Simulation summary

Mo on Hf's site in a stack of monoclinic HfO2(010) between Mo(110) electrodes with 5.6 more O per nm², 3.2 angstrom from the electrode's outer atomic plane at interface no. 1, inside monoclinic HfO2, bonding partners 7 O, 9.4×10¹³ per square centimetre by LAK (remark: one site in one model) -> Bader electrons gained by the electrode from the defect 0.01, Bader charge of the Mo atom 2.37 e
tetragonal SnO2 (P42/mnm) doped with 8.6×10²⁰ cm⁻³ Ge (3.12% of the Sn sites), periodic dopants in the neutral charge state, lattice vectors of the r2SCAN-relaxed undoped host, spin-orbit effects omitted by LAK on r2SCAN geometries (remark: not checked against measurements) -> electron–dopant coupling strength (RMS matrix element × cell volume, Δk = 0.66 Å⁻¹, 1.28 eV from the CB edge) 22 eV Å³
cubic Li2PdIn in #216 by r2SCAN + Boltzmann transport (remark: this method missed its lab check) -> phonon-limited electrical resistivity at 295 K 8.30 uOhm cm, phonon-limited electrical resistivity at 373 K 10.7 uOhm cm, phonon-limited electrical resistivity at 673 K 19.8 uOhm cm
acetylacetone (enol) adsorbed on bare bixbyite Y2O3(111), adsorbed as the whole molecule, 0.52 per square nanometre by HSE06-D3//r2SCAN+rVV10 (remark: at best metastable, as a reacted form is lower in r2SCAN+rVV10) -> adsorption energy, negative when adsorption is favourable -2.54 eV
gaseous Fe(dmbd)(CO)2⁻, doublet, anion of: dicarbonyl(2,3-dimethylbutadiene)iron by ωB97X-D3(BJ) -> highest spin population of a single coordinated CO from Hirshfeld analysis -0.10
the gas-phase reaction Sb(NEtMe)3 → SbH(NEtMe)2 + MeN=CHMe by transition-state theory on ωB97M-V//PBE0-D3(BJ) (remark: not checked against measurements) -> log10 of the high-pressure-limit rate constant in s⁻¹ at 200 °C -14.1, log10 of the high-pressure-limit rate constant in s⁻¹ at 300 °C -9.3, log10 of the high-pressure-limit rate constant in s⁻¹ at 400 °C -5.9
cubic nickel monoaluminide (NiAl) in #221, oxygen in an interstitial position (O_{i}) by LAK + defect scattering theory (remark: not checked against measurements) -> residual resistivity increase per at.% of defects, dilute limit 11.5 μΩ cm per at.%
amorphous Ga-Zn oxide (Ga:Zn = 2:1), O atom (bonded to 1 Ga and 2 Zn; 3.36 Å from the defect) at interstitial H (charge -1; as a hydroxyl; nearest metals Zn at 2.6 Å, Zn at 2.6 Å, Zn at 2.6 Å, Zn at 2.7 Å and Zn at 2.7 Å) by LAK on r2SCAN geometries (remark: such values missed their lab check; a learned potential made the glass; metals trap two of the electrons, and in HSE06 such forms are almost never as stable as charge +1; includes a lasting rearrangement of the glass) -> ¹⁷O QCC (C_Q) 4.50 MHz
amorphous InGaZnO4 of low density (5.53 g/cm³), In atom (neighbours O at 2.04, 2.05, 2.05 and 2.16 Å; nearest metal Zn at 3.21 Å; 2.32 Å from the defect) at an O vacancy (charge +2; the missing O was bonded to 3 In and 1 Ga; nearest metals Ga at 2.1 Å, In at 2.3 Å, In at 2.6 Å, In at 2.6 Å and Ga at 3.3 Å) by LAK ΔSCF on r2SCAN geometries (remark: not checked against measurements; a learned potential made the glass; includes a lasting rearrangement of the glass; without the cell's charged background, about 0.2 eV higher per unit of positive charge) -> In 3d chemical shift in binding energy, referenced to the average of all In sites in the defect-free film 0.60 eV
gas-phase dissociative electron attachment e⁻ + SnMe3(OH) → SnMe2(OH)⁻ + CH3 by CCSD(T)//ωB97X-D3(BJ) (remark: not checked against measurements) -> 0 K thermochemical threshold energy 1.04 eV
clean (100) surface of TiN, MoOCl4 adsorbed on a full inhibitor layer of butanethiol (bound by BuSH → C4H9S* + ½ H2; 5.6 per nm²), less one molecule per cell,, in-plane cell area 1.78 nm² by r2SCAN+rVV10 (remark: it binds more strongly between the inhibitors; the adsorbed precursor is ionized, so this holds only at about one per cell; the reference layer relaxed to a lower form) -> shortest Cl–H distance between the molecule and an inhibitor (Cl in the molecule, H in the inhibitor) 2.68 Å, h(Mo) of the precursor above the uppermost heavy atom of the unperturbed layer 1.4 Å, net Bader charge of the adsorbed molecule -0.64 e
substitutional defect Si_Sn in an unsupported 1T-SnS2 sheet one monolayer thick by rev-vdW-DF2 (remark: a lower bound, as the guest's own compounds aren't counted; not checked against measurements) -> formation energy at q = 0 under tin-rich conditions with diamond-cubic silicon as the Si source -0.09 eV, formation energy at q = 0 under sulfur-rich conditions with diamond-cubic silicon as the Si source -1.20 eV
bare Pnma-NiSi(010) (shortest cell edge along b), surface Ni atom (bonded to 4 Si, and to C and Co of the adsorbate; level with the adsorbate-free surface's top heavy atom) beside intact adsorbed CoCp(CO)2, θ = 0.89 nm⁻² by r2SCAN ΔSCF on r2SCAN+rVV10 geometries (remark: its lab check passed, but had no case like this; the thin slab distorts; the surface is metastable, as it has a lower form; partly dissociated, with a bond stretched by over 18%; its calibration, in a metal, may not carry over; a bond of the surface opens) -> Fermi-referenced Ni 2p3/2 XPS binding energy calibrated to a single measured peak 853.51 eV
first transition state in the aqueous cleavage of the Si-N bond of Si(OH)3-NH2 (a cluster model of silicon nitride) by F⁻ with NH4⁺, 3 further explicit waters, etchant at 1 mol/L, its parts already together, associative path; at this point: Si-F forms and H transfer by B3LYP-D4/C-PCM -> length of the Si–N bond to the leaving group 1.897 Å, magnitude of the imaginary frequency ν‡ 187 1/cm, forming Si–F bond distance 2.296 Å, attack angle relative to the bond to the leaving group 170 °
an isolated pair of neutral Mn and Co atoms, lowest electronic state found, positive if the Co end is positive by scalar-relativistic r2SCAN -> μ at 0.6 Å separation -0.40 D, μ at 0.7 Å separation -1.50 D, μ at 0.8 Å separation -1.62 D, μ at 0.9 Å separation -1.35 D, μ at 1 Å separation -0.18 D, μ at 1.1 Å separation -0.26 D
clean Cu(111), reaction C6H9* + H2O → hexyne + OH* at a full inhibitor layer of 3-hexyne (bound by hexyne → C6H9* + ½ H2; 2.7 per nm²), in-plane cell area 1.48 nm² by r2SCAN+rVV10 (remark: this method missed its lab check on layers' densities and losses) -> ΔE_rxn (separated reactants → adsorbed products) -1.06 eV, reaction energy to the fully separated products, referenced to the separated reactants 0.67 eV, desorption energy of the gaseous by-product 1.73 eV
NSi2H6⁻ formation via Si atom loss upon electron attachment to gas-phase Si(NSi2H6) by CCSD(T)//ωB97X-D3(BJ) (remark: not checked against measurements) -> 0 K thermochemical threshold energy 1.50 eV
clean W(110), reaction benzotriazole → C6H4N3* + H* (by C-H scission), in-plane cell area 1.13 nm² by r2SCAN+rVV10 -> d_TS(C–H) of the bond cleaved in the reaction 1.57 Å, lower bound on ν_imag of the transition state 1205 1/cm
wurtzite CoO(0001) with 5.7 bridging OH per nm² (a model of cobalt's native oxide), reaction O-H* + HfCp(OMe)3 → O-Hf(C5H5)(OMe)2* + MeOH (HfCp(OMe)3 = (cyclopentadienyl)trimethoxohafnium), 1.40 nm² cell, gas at 10 Pa by transition-state theory on optB88-vdW//r2SCAN+rVV10 (remark: r2SCAN+rVV10 missed its lab check on sticking probabilities; includes a rearrangement of the surface; this method nearly closes the oxide's gap) -> Arrhenius E_a of the reaction from the adsorbed state at 250 °C 0.39 eV, log10(k/s⁻¹) from the adsorbed state at 250 °C 10.7
Sc(CH3NC(CH3)NCH2) adsorbed on Al/Sc-terminated Al3Sc(111) precovered with 12.1 N per nm², slab cell with a surface area of 1.16 nm² by optB88-vdW//rev-vdW-DF2 (remark: the same calculation in rev-vdW-DF2 missed its lab check on clean surfaces; the surface itself rearranges; the layer rearranges into a lower form than its reference; the layer has a lower arrangement that the search missed; may include a further rebuilding of the surface; it binds differently on the clean surface) -> adsorption energy relative to that on the clean surface (positive = destabilized) -2.89 eV
CHCHCHCHC* + O* -> CCHCHCHC* + OH* on Co (0001) by optB88-vdW//rev-vdW-DF2 (remark: the same calculation in rev-vdW-DF2 missed its lab check; the program warned about an electronic state) -> activation energy relative to the separately adsorbed reactants 1.09 eV
amorphous Al2O3 with 7.2 OH/nm², reaction [C6H13S]* + MoCl5 → Cl* + [C6H13S]MoCl4 at a full inhibitor layer of hexanethiol (bound by HexSH + OH* → C6H13S* + H2O; 4.5 per nm²), less one molecule per cell,, 1.11 nm² slab cell, gas phase at 10 Pa by transition-state theory on r2SCAN+rVV10 (remark: not checked against measurements; in the adsorbed product the ligand only bridges to the surface; one patch of a glass that a learned potential made; the separated products may be too high; the slab has a lower form; with estimated vibrations) -> −k_B d ln k_des/d(1/T) of the gaseous product at 400 °C 1.37 eV, lg(A/s⁻¹), desorption of the gaseous product, T = 400 °C 21.5, log10[k_des(product) (s⁻¹)] at 400 °C 11.2
gas-phase dissociative electron attachment e⁻ + InHMeCl → InMeCl + H⁻ by B2GP-PLYP-D3(BJ)//ωB97X-D3(BJ) (remark: not checked against measurements) -> 0 K thermochemical threshold energy 2.27 eV
Ru_5 on clean IrO2(110), most stable structure that is 3D or stands on the surface by r2SCAN+rVV10 (remark: may include a change of the surface itself; the thin slab distorts) -> shortest Ru-Ru distance in the cluster 2.23 Å, closest contact with a surface O atom 2.01 Å, total Bader charge of the cluster 2.03 e, total Hirshfeld spin moment of the cluster 1.1 μB, cluster–support adhesion energy, E_adh (gas-phase cluster fixed in the adsorbed geometry as reference, positive for binding) 12.78 eV